First-principles data

With harmonic transition-state theory on r2SCAN+rVV10//rev-vdW-DF2, we obtain for CH3CCH3* → CH3CCH2* + H* on W(110) (remark: the same calculation in rev-vdW-DF2 missed its lab check on barriers) a log10 of the forward rate constant in s⁻¹ at 200 °C of 13.0, a log10 of the forward rate constant in s⁻¹ at 300 °C of 13.1, a log10 of the forward rate constant in s⁻¹ at 400 °C of 13.1 and a 300 °C reverse rate constant per site at unit coverages, log10(k/s⁻¹) of 1.1.
With harmonic transition-state theory on rev-vdW-DF2, we obtain for CH2CHCCH2* → CH2CCHCH* + H* on Ru(10-15) (remark: this method missed its lab check on barriers) a log10 of the forward rate constant in s⁻¹ at 200 °C of 10.9, a log10 of the forward rate constant in s⁻¹ at 300 °C of 11.3, a log10 of the forward rate constant in s⁻¹ at 400 °C of 11.6 and a 300 °C reverse rate constant per site at unit coverages, log10(k/s⁻¹) of 7.2.
Calculations on SiN* → N* + Si* on Ir(211) with harmonic transition-state theory on rev-vdW-DF2 (remark: this method missed its lab check on barriers) yield a log10 of the forward rate constant in s⁻¹ at 200 °C of 5.2, a log10 of the forward rate constant in s⁻¹ at 300 °C of 6.6, a log10 of the forward rate constant in s⁻¹ at 400 °C of 7.6 and a 300 °C reverse rate constant per site at unit coverages, log10(k/s⁻¹) of 1.2.
Calculations on cyclo[CH2CH2CH2CHCH]_ads → cyclo[CH2CH2CHCHCH]_ads + H_ads at the cobalt (0001) surface with harmonic transition-state theory on r2SCAN+rVV10//rev-vdW-DF2 (remark: the same calculation in rev-vdW-DF2 missed its lab check on barriers) yield a log10 of the forward rate constant in s⁻¹ at 200 °C of 8.3, a log10 of the forward rate constant in s⁻¹ at 300 °C of 9.1, a log10 of the forward rate constant in s⁻¹ at 400 °C of 9.7, a 300 °C reverse rate constant per site at unit coverages, log10(k/s⁻¹) of 8.0 and a log10 of the probability of reaction per surface impingement from the gas at 300 °C of 0.0.
With harmonic transition-state theory on rev-vdW-DF2, we obtain for the CH3Cl* → CH3* + Cl* step on the Si-terminated RhSi(011) slab (MnP prototype, axes b < a < c) (remark: this method missed its lab check on barriers) a log10 of the forward rate constant in s⁻¹ at 200 °C of 5.5, a log10 of the forward rate constant in s⁻¹ at 300 °C of 6.7, a log10 of the forward rate constant in s⁻¹ at 400 °C of 7.5, a 300 °C reverse rate constant per site at unit coverages, log10(k/s⁻¹) of -9.9 and a log10 of the probability of reaction per surface impingement from the gas at 300 °C of -4.5.
With harmonic transition-state theory on rev-vdW-DF2, we obtain for CNH* → CN* + H* on Mo(321) (remark: this method missed its lab check on barriers) a log10 of the forward rate constant in s⁻¹ at 200 °C of 4.2, a log10 of the forward rate constant in s⁻¹ at 300 °C of 5.8, a log10 of the forward rate constant in s⁻¹ at 400 °C of 6.9 and a 300 °C reverse rate constant per site at unit coverages, log10(k/s⁻¹) of -2.4.
With harmonic transition-state theory on RPBE//rev-vdW-DF2, we obtain for Al–Cl scission in adsorbed Al(N(CH3)2)2Cl yielding surface-bound Al(N(CH3)2)2 and Cl fragments on Al/Ir-terminated IrAl(110) a log10 of the forward rate constant in s⁻¹ at 200 °C of 5.8, a log10 of the forward rate constant in s⁻¹ at 300 °C of 7.2, a log10 of the forward rate constant in s⁻¹ at 400 °C of 8.1, a 300 °C reverse rate constant per site at unit coverages, log10(k/s⁻¹) of 8.7 and a log10 of the probability of reaction per surface impingement from the gas at 300 °C of -1.8.
Calculations on PF3* → PF2* + F* on Rh(111) with harmonic transition-state theory on RPBE//rev-vdW-DF2 yield a log10 of the forward rate constant in s⁻¹ at 200 °C of 0.5, a log10 of the forward rate constant in s⁻¹ at 300 °C of 2.7, a log10 of the forward rate constant in s⁻¹ at 400 °C of 4.2, a 300 °C reverse rate constant per site at unit coverages, log10(k/s⁻¹) of 7.5 and a log10 of the probability of reaction per surface impingement from the gas at 300 °C of -4.1.
Calculations on the reaction Mo((CH3)3CN)(N(CH3)2)* → Mo((CH3)3CN)* + N(CH3)2* on Si-terminated Mo5Si3(110) with harmonic transition-state theory on optB88-vdW//rev-vdW-DF2 (remark: the same calculation in rev-vdW-DF2 missed its lab check on barriers; a ligand is bound by another atom than usual; the barrier may be too low, as DFT didn't follow the whole path) yield a log10 of the forward rate constant in s⁻¹ at 200 °C of 4.4, a log10 of the forward rate constant in s⁻¹ at 300 °C of 6.1 and a log10 of the forward rate constant in s⁻¹ at 400 °C of 7.3.
With harmonic transition-state theory on r2SCAN+rVV10//rev-vdW-DF2, we obtain for splitting of chemisorbed SiH2I2 into adsorbed SiH2I and an iodine adatom on Si-terminated Mo3Si(110) (remark: the same calculation in rev-vdW-DF2 missed its lab check on barriers; it probably has a faster way to split) a log10 of the forward rate constant in s⁻¹ at 200 °C of 11.2, a log10 of the forward rate constant in s⁻¹ at 300 °C of 11.4, a log10 of the forward rate constant in s⁻¹ at 400 °C of 11.6, a 300 °C reverse rate constant per site at unit coverages, log10(k/s⁻¹) of 10.2 and a log10 of the probability of reaction per surface impingement from the gas at 300 °C of 0.0.
With harmonic transition-state theory on optB88-vdW//rev-vdW-DF2, we obtain for the reaction CH4* → CH3* + H* on Al-terminated θ-CuAl2(001) precovered with 8.2 CH3 per nm² (1.46 nm² cell) (remark: the same calculation in rev-vdW-DF2 missed its lab check on clean surfaces' barriers; the surface itself rearranges) a log10 of the forward rate constant in s⁻¹ at 200 °C of -17.3, a log10 of the forward rate constant in s⁻¹ at 300 °C of -12.7, a log10 of the forward rate constant in s⁻¹ at 400 °C of -9.4 and a log10 γ (reaction probability per gas-phase collision with the surface, no blocking by the layer, 300 °C) of -23.8.
Calculations on the reaction CHCHCH* → C2H2* + CH* on Ni/Si-terminated NiSi(111) with harmonic transition-state theory on rev-vdW-DF2 (remark: this method missed its lab check on barriers; a much lower path may exist) yield a log10 of the forward rate constant in s⁻¹ at 200 °C of -3.5, a log10 of the forward rate constant in s⁻¹ at 300 °C of -0.6, a log10 of the forward rate constant in s⁻¹ at 400 °C of 1.4 and a 300 °C reverse rate constant per site at unit coverages, log10(k/s⁻¹) of 0.6.
Calculations on the reaction MoOI4* → MoOI3* + I* on Si-terminated tetragonal MoSi2(112) with harmonic transition-state theory on RPBE//rev-vdW-DF2 (remark: the surface itself rearranges) yield a log10 of the forward rate constant in s⁻¹ at 200 °C of 9.5, a log10 of the forward rate constant in s⁻¹ at 300 °C of 10.0 and a log10 of the forward rate constant in s⁻¹ at 400 °C of 10.3.
With harmonic transition-state theory on RPBE//rev-vdW-DF2, we obtain for *CH3CC + *O → *CH2CC + *OH on Ni(111) a common logarithm of the rate constant of the forward reaction in s⁻¹ per site, at 200 °C and unit coverages of 0.2, a common logarithm of the rate constant of the forward reaction in s⁻¹ per site, at 300 °C and unit coverages of 2.3, a common logarithm of the rate constant of the forward reaction in s⁻¹ per site, at 400 °C and unit coverages of 3.9 and a 300 °C reverse rate constant per site at unit coverages, log10(k/s⁻¹) of 7.0.
With harmonic transition-state theory on rev-vdW-DF2, we obtain for the reaction SiCl2SiCl3* → SiCl3* + SiCl2* on Si-terminated C54-TiSi2(111) precovered with 8.8 Si per nm² (1.36 nm² cell) (remark: this method missed its lab check on clean surfaces' barriers; the barrier may be too high, as the path starts above the reactants' lowest state) a log10 of the forward rate constant in s⁻¹ at 200 °C of 2.3, a log10 of the forward rate constant in s⁻¹ at 300 °C of 4.1, a log10 of the forward rate constant in s⁻¹ at 400 °C of 5.4 and a 300 °C reverse rate constant per site at unit coverages, log10(k/s⁻¹) of 2.0.
Calculations on *SiHF2 → *SiHF + *F on the Co/Si-terminated CoSi(100) facet with harmonic transition-state theory on r2SCAN+rVV10//rev-vdW-DF2 (remark: the same calculation in rev-vdW-DF2 missed its lab check on barriers; the slab's lower magnetic state isn't used) yield a log10 of the forward rate constant in s⁻¹ at 200 °C of 5.2, a log10 of the forward rate constant in s⁻¹ at 300 °C of 6.5, a log10 of the forward rate constant in s⁻¹ at 400 °C of 7.5 and a 300 °C reverse rate constant per site at unit coverages, log10(k/s⁻¹) of 11.2.